| formula | space group | case | method | remark | hole mass (harmonic mean over directions) [m_e] |
|---|---|---|---|---|---|
| monoclinic YSc₂AlN₄ | C2/m, no. 12 | - | GGA-PBEsol | doubtful: the gap is so narrow that the bands may be inverted | 0.394 |
| cubic Sb₂O₃ | Fd3̄m, no. 227 | +0.5% biaxial strain in the (001) plane | r2SCAN+D4 | doubtful | 2.077 |